Calculations on Gd_La in As₂LaRh₅Sr (space group P4/mmm) (site fraction 1/4) with DFT (PBEsol) yield a substitutional energy of -0.36 eV.

With hybrid DFT (HSE06), we obtain for Ir_Fe[0] in FeIr₆W (space group P4/mmm) (32-atom simulation cell) a D(E) averaged from about 0.4 eV below to about 0.4 eV above EF of 0.401 states/eV per atom, an electron spin polarization in an energy window around EF of -0.11 %, a total magnetic moment per cell of 2.987 Bohr magnetons and a largest single-site spin moment (m_max) of 3.759 Bohr magnetons.

Calculations on lanthanum diantimonide(010) (space group P2₁/c) (t_film = 10.9 Å) with hybrid DFT (HSE06) yield a computed band-gap energy of 0.00 eV. As measured, bulk LaSb2 (Cmce) has a band gap of 0 eV (a metal, no gap).

With HISS, we obtain for a 2D form of MgPSe₃ a computed largest eigenvalue gap in the neighborhood of the Fermi level of 3.643 eV and a computed energy gap between occupied and unoccupied states of 3.643 eV.

Calculations on NNb₃Si(110) (space group Cmcm) (t_film = 12.5 Å) with MGGAC yield a D(E) averaged from about 0.2 eV below to about 0.2 eV above EF of 0.506 states/eV per atom.

With hybrid DFT (HSE06), we obtain for Nb2Cu3Si (space group P63/mmc) a D(E) averaged from about 0.4 eV below to about 0.4 eV above EF of 0.622 states/eV per atom.

With hybrid DFT (HSE06), we obtain for distrontium silicate(001) (space group Fddd) (t_film = 9.7 Å) a computed band-gap energy of 4.88 eV.

Calculations on Ru_Au[0] in AuRuZn₂ (space group P4/mmm) (32-atom simulation cell, with respect to the elemental phases) with r2SCAN+SOC (remark: doubtful: it includes the strain energy of another functional's geometry) yield a formation enthalpy of 1.94 eV.

With DFT (r2SCAN), we obtain for Si_Ga (site 1 of 3) in Al₃Ga₃N₇Sc (space group R3m) (dopant: Si, 8.33%) a lattice parameter a of 2.949 Å, a c of 50.73 Å, a ⟨dNN⟩ (dopant site, 6-fold coordination) of 1.976 Å and a ΔV/V (per-atom volumes) of -0.948 %.

With hybrid DFT (HSE06), we obtain for V_Ru[0] in AlCoRu (space group F-43m) (24-atom simulation cell, with respect to the elemental phases) (remark: doubtful: it includes the strain energy of another functional's geometry) a formation enthalpy of 2.06 eV.

Calculations on La2Pd5Zn2 (space group P4/mmm) with DFT (r2SCAN) yield a D(E) averaged from about 0.4 eV below to about 0.4 eV above EF of 0.421 states/eV per atom.

With vdW-DF-cx, we obtain for Ni_Cu in AuCu₂InSn₄ (space group P-3m1) (site fraction 1/8) a D(E) averaged from about 0.4 eV below to about 0.4 eV above EF of 0.421 states/eV per atom.

With DFT (PBEsol), we obtain for ordered Cd₀.₅Hg₀.₅Se₀.₂₅Te₀.₁₂₅S₀.₆₂₅ (space group Cm) a V/N of 27.1 Å³ per atom.

With hybrid DFT (HSE06), we obtain for VRu2Si (space group P4/mmm) a D(E) averaged from about 0.4 eV below to about 0.4 eV above EF of 0.303 states/eV per atom, an electron spin polarization in an energy window around EF of 86.83 % and a largest single-site spin moment (m_max) of 1.190 Bohr magnetons.

With TM, we obtain for GaIr₂Zn(110) (space group P4/mmm) (t_film = 12.7 Å) an electron work function of 5.10 eV.

With EAM (force field), we obtain for AlTi₈(001) (space group I4/mmm) (t_film = 3.9 Å) a surface energy σ of 1.35 J m-2.

With DFT-LDA, we obtain for a (0001)-oriented film of Ca₄PdPt₂ (~8 Å thick, indexed on the ordered crystal's axes, outermost Ca replaced by Sr) (remark: doubtful) an electron work function of 2.49 eV.

Calculations on AsLi₂S₄Tl (space group I-42m) with PET-MAD-S 1.6 (machine-learned potential) yield a bulk modulus of 31 GPa.

With hybrid DFT (HSE06), we obtain for BaN3Cl (space group P21/m) a minimum interatomic distance of 1.157 Å.

Calculations on MgNi₂O₄ (space group C2/m) with DFT (PBEsol) yield a lattice parameter a of 10.01 Å, a length of lattice vector b of 5.804 Å and a c of 5.807 Å.

Calculations on AuIrSn₄(101) (space group P4/mmm) (t_film = 15.0 Å) with DFT (PBEsol) yield an electron work function of 4.19 eV.

Calculations on AlFeRuTa(110) (space group F-43m) (t_film = 12.7 Å) with DFT (r2SCAN) yield a computed band-gap energy of 0.00 eV.

With DFT (r2SCAN), we obtain for H₅La₂(110) (space group I4₁/amd) (t_film = 5.8 Å) an electron work function of 2.01 eV.

With DFT (r2SCAN), we obtain for Sr_Na (site 3 of 3) in Na₅NpO₆ (space group C2/m) (site fraction 1/15) a total magnetic moment per cell of 1 Bohr magnetons and a largest single-site spin moment (m_max) of 0.413 Bohr magnetons.